Simulation summary

| formula | symmetry | system | functional | result |
|---|---|---|---|---|
| Ba₂CaSb₂ | #62 | temperature: 300 | Boltzmann equation in r2SCAN+rVV10 | isotropically averaged lattice contribution to the thermal conductivity at room temperature (vdW-corrected r2SCAN) 0.52 W/(m K); κ_lat along the lowest-conductivity axis (T = 300 K, BTE, r²SCAN) 0.38 W/(m K); κ_L,max/κ_L,min at room temperature (r2SCAN, BTE) 1.80; average phonon linewidth-to-frequency ratio at room temperature from the Boltzmann transport equation with r2SCAN 3.90 %; wave-like tunneling fraction of the lattice thermal conductivity at room temperature from the Boltzmann transport equation with r2SCAN 27.00 % |
| NaIO₃ | #62 | - | r²SCAN | G-modulus 21 GPa; Young's modulus of elasticity 52 GPa |
| ScMgB₄ | #51 | - | r²SCAN | cell volume per atom 9.8 Å3/atom |
| Ra₂PbTiO₆ | #38 | - | r²SCAN | vertical energy gap from the conduction band edge to the next band up 3.02 eV; closest approach in energy of the top valence band to the next lower band around the VBM 0.02 eV; effective hole mass m_h* along the direction of smallest mass 1.51 m_e; effective hole mass m_h* along the direction of largest mass 2.92 m_e; splitting between the spin-up and spin-down valence band maxima 0.00 eV; energy separation between the highest and second-highest valence bands at the VBM k-point 0.05 eV |